Computed values

Q: What does SG4 give for Pt$_6$AgSb (space group Fm$\bar{3}$m, cubic)?
A: The lowest optical phonon at the zone centre (negative if imaginary) is 35.09 cm⁻¹.

Q: What does GGA-PBEsol give for Cr$_2$In (space group I4/mmm, tetragonal)?
A: The lowest optical phonon at the zone centre (negative if imaginary) is 164.5 cm⁻¹.

Task: estimate the r²SCAN result for In$_5$GaAs$_2$Sb$_4$ (space group C2, monoclinic) (+4.5% biaxial strain in (001), no Poisson relaxation).
Answer: lowest optical phonon at the zone centre (negative if imaginary) 47.70 cm⁻¹

Task: estimate the GGA-PBEsol result for Hf$_4$RhIn (space group P4/mmm, tetragonal) ((001) biaxial strain, ε = +2.4%).
Answer: lowest optical phonon at the zone centre (negative if imaginary) 57.62 cm⁻¹

Q: What does r²SCAN give for NbRh$_3$Cd$_2$ (space group P4/mmm, tetragonal)?
A: The lowest optical phonon at the zone centre (negative if imaginary) is 89.68 cm⁻¹.

Task: estimate the GGA-PBEsol result for full-Heusler TiCo$_2$Ge (same cell size and shape as TiCo$_2$Si).
Answer: lowest optical phonon at the zone centre (negative if imaginary) 230.4 cm⁻¹

Task: estimate the GGA-PBEsol result for Zr4NiRu (space group I422).
Answer: lowest optical phonon at the zone centre (negative if imaginary) 45.04 cm⁻¹

Task: estimate the PET-OMat-S (machine-learned potential) result for IrRh5Ni3 (space group P31m).
Answer: lowest optical phonon at the zone centre (negative if imaginary) 102.8 cm⁻¹

Q: What does r²SCAN give for Ga$_2$AlPSb$_2$ (space group Imm2, orthorhombic)?
A: The lowest optical phonon at the zone centre (negative if imaginary) is 58.01 cm⁻¹, the mean lattice thermal conductivity at 300 K is 20.87 W/(m K) and the mean lattice thermal conductivity at 300 K with a single isotope of each element is 21.33 W/(m K).

Task: estimate the r²SCAN result for K$_3$Sc$_3$Se$_2$STe$_3$ (space group Cm, monoclinic) (uniaxially strained by -0.8% along [100]).
Answer: lowest optical phonon at the zone centre (negative if imaginary) 86.05 cm⁻¹, mean electronic relative permittivity 6.621 and long-wavelength refractive index (mean over directions) 2.573

Q: What does HSE give for NaZn$_2$AlS$_4$ (space group I$\bar{4}$2m, tetragonal)?
A: The lowest optical phonon at the zone centre (negative if imaginary) is 95.46 cm⁻¹.

Task: estimate the HISS result for PbCdSnS3 (space group P3m1) (+1.5% biaxial strain in the (0001) plane).
Answer: lowest optical phonon at the zone centre (negative if imaginary) -49.21 cm⁻¹

Q: What does rVV10 give for HfMoS$_3$Te (space group P3m1, trigonal) (pressure: 1 GPa)?
A: The lowest optical phonon at the zone centre (negative if imaginary) is 23.35 cm⁻¹.

Task: estimate the GGA-PBEsol result for Cd5SSeTe3 (space group R3m).
Answer: lowest optical phonon at the zone centre (negative if imaginary) 20.89 cm⁻¹

Task: estimate the vdW-DF2 result for hcp iron (shear strain of +1.5% between the [0001] and [1$\bar{1}$00] directions).
Answer: lowest optical phonon at the zone centre (negative if imaginary) 215.4 cm⁻¹

Q: What does HSE06+D3(BJ) give for In$_2$N (space group R$\bar{3}$m, rhombohedral) (same cell size and shape as Sc$_2$N)?
A: The lowest optical phonon at the zone centre (negative if imaginary) is 34.41 cm⁻¹.

Task: estimate the rVV10 result for HfPt$_2$Se$_5$Te (space group Cm, monoclinic).
Answer: lowest optical phonon at the zone centre (negative if imaginary) 41.66 cm⁻¹

Task: estimate the PET-OMat-S (machine-learned potential) result for Ta$_6$GaSb (space group Pm$\bar{3}$, cubic).
Answer: lowest optical phonon at the zone centre (negative if imaginary) 72.55 cm⁻¹

Q: What does Stillinger-Weber (force field) give for HgZn$_3$S$_2$Te$_2$ (space group P3m1, trigonal)?
A: The lowest optical phonon at the zone centre (negative if imaginary) is 37.90 cm⁻¹.

Q: What does PET-OMat-S (machine-learned potential) give for Cu$_2$Si (space group Fm$\bar{3}$m, cubic) (same cell size and shape as Cu$_2$Ge)?
A: The lowest optical phonon at the zone centre (negative if imaginary) is 128.4 cm⁻¹.

Q: What does rev-vdW-DF2 give for HgNi (space group Pm$\bar{3}$m, cubic) ((001) biaxial strain, ε = -2.25%)?
A: The lowest optical phonon at the zone centre (negative if imaginary) is 169.7 cm⁻¹.

Task: estimate the GGA-PBEsol result for BaTiMnBi2O (space group Pmmm) (remark: doubtful: it relaxed to a cell whose proportions differ from the given one's by over 8%).
Answer: lowest optical phonon at the zone centre (negative if imaginary) 67.22 cm⁻¹

Task: estimate the r²SCAN result for InGa2BSb3P (space group Cm).
Answer: lowest optical phonon at the zone centre (negative if imaginary) 34.76 cm⁻¹

Q: What does GFN1-xTB (tight binding) give for SiSn (space group Amm2, orthorhombic)?
A: The lowest optical phonon at the zone centre (negative if imaginary) is -32.43 cm⁻¹.